According to MACE-MPA-0 (machine-learned potential), YAgSi (P-62m, #189) has a V/N of 20 Å³ per atom.
According to GGA-PBEsol, HfZrB (P2/m, #10) (biaxially strained by +0.8% in the (001) plane) has a V/N of 16 Å³ per atom.